DFT results

formula  space group  case  functional  remark  result
GaAs  -  V_As-Si_As, total spin moment of 1 μB in the -1 charge state and 0 μB in the -2 charge state, with a metastable structure in the -1 charge state  HSE  one charge is never the lowest (negative U); the pair isn't bound at some charges  mass-weighted displacement ΔQ between the charge states (-1/-2) 9.93 amu^½ Å; largest displacement of an atom between the charge states (-1/-2) 0.78 Å
C  Fd-3m  As on C's site next to a vacancy of C, net spin 1 μB at charge 0 and 0 μB at charge -1  HISS  -  mass-weighted displacement ΔQ between the charge states (0/-1) 0.27 amu^½ Å; largest displacement of an atom between the charge states (0/-1) 0.04 Å
m-HfO2  -  V_O-W_Hf, O site, CN = 4 (Hf), d_avg = 2.20 Å, M = 2 μB (q = 0), 3 μB (q = -1), metastable at q = -1  r²SCAN  -  mass-weighted displacement ΔQ between the charge states (0/-1) 2.49 amu^½ Å; largest displacement of an atom between the charge states (0/-1) 0.14 Å
4H-SiC  -  C monovacancy adjacent to a substitutional vanadium impurity at the Si site, on the C h site and the Si h site, net spin polarization 2 μB in the +1 charge state and 1 μB in the 0 charge state  HISS  the spin is unsure  mass-weighted displacement ΔQ between the charge states (+1/0) 1.58 amu^½ Å; largest displacement of an atom between the charge states (+1/0) 0.14 Å
wurtzite GaN  P63mc  interstitial Fe, net spin 4 μB at charge +2 and 3 μB at charge +1  HSE  -  mass-weighted displacement ΔQ between the charge states (+2/+1) 1.91 amu^½ Å; largest displacement of an atom between the charge states (+2/+1) 0.13 Å
ZnGaInO4  P2/m  V_In-Ga_Zn, ordered-cation cell, In site, coordination number 6 (O), d_avg = 2.19 Å, M = 1 μB (q = -1), M = 0 μB (q = -2)  r²SCAN  -  mass-weighted displacement ΔQ between the charge states (-1/-2) 1.53 amu^½ Å; largest displacement of an atom between the charge states (-1/-2) 0.09 Å
HfZrO4  Pc  Ge on Hf's site, net spin 1 μB at charge +1 and 0 μB at charge 0  HISS  -  mass-weighted displacement ΔQ between the charge states (+1/0) 3.82 amu^½ Å; largest displacement of an atom between the charge states (+1/0) 0.29 Å
BN  F-43m  Cu on B's site, net spin 2 μB at charge 0 and 1 μB at charge -1, in a metastable form at charge 0  HISS  -  mass-weighted displacement ΔQ between the charge states (0/-1) 0.73 amu^½ Å; largest displacement of an atom between the charge states (0/-1) 0.07 Å